Calculated properties

Formula  Space group  Case  Functional  Result
Ti2VCN2  C2/m  -0.5% biaxial strain in the (100) plane  DFT-LDA  density of states N(E) averaged over approximately EF ± 0.4 eV 0.422 states/eV per atom; strain-induced change in total energy 0.862 meV per atom; avg. in-plane stress (+ = tension) -3.181 GPa
orthorhombic MoTiW2Se8  Pmm2  -  PBE+D3(BJ)  density of states N(E) averaged over approximately EF ± 0.4 eV 0.319 states/eV per atom